DFT results

## Co10CuPd in P-6m2
DFT-PBEsol results
net magnetic moment μ: 1.40 μ_B/atom

## CsUTiTe5 in Pmma
DFT-r2SCAN results
net magnetic moment μ: 0.27 μ_B/atom

## CrFe2Ru in P4/mmm, +1.6% strain applied along the [110] axis
DFT-PBEsol results
remark: doubtful
net magnetic moment μ: 0.40 μ_B/atom

## B3CCo2Gd2 in P1, at a pressure of 1.5 GPa
DFT-r2SCAN results
net magnetic moment μ: 1.84 μ_B/atom